Computed values

SevenNet-0 (machine-learned potential) predicts that La5Lu3Si8O28 [P1] has an E_f of -3.2 eV/atom.